DFT results

Formula & System & Theory & Remark & Result \\
\hline
SiF$_{3}$I/C54-TiSi$_{2}$(131) (Si/Ti-terminated, axis convention a < b < c) & - & optB88-vdW//rev-vdW-DF2 & the same calculation in rev-vdW-DF2 missed its lab check & adsorption energy E$_{ads}$ (negative = bound) -0.96 eV; ΔE$_{f}$ [HF(g)/SiH$_{4}$(g)/HI(g)/H$_{2}$(g) reference] -5.56 eV \\
aqueous [Pb(NH3)(H2O)5]²⁺ & distorted pentagonal pyramidal, singlet & B3LYP-D4/C-PCM with no outer waters & - & highest harmonic vibrational frequency 3840 1/cm \\